DFT results

With PBE, we obtain for NiPt2Fe(110) (#123) (film thickness 5.8 Å) a surface energy of 2.08 J/m2. With r2SCAN+rVV10, we obtain for CsCl-type ScMg(110) (film thickness 12.6 Å) a surface energy of 1.28 J/m2. With PET-OMat-S (machine-learned potential), we obtain for the (001) surface of AgP2 (P21/c) (10.9 Å film) a surface energy of 0.85 J/m2. Calculations on Cu2Sb(100) (#129) (film thickness 5.9 Å) with PBEsol yield a surface energy of 1.05 J/m2.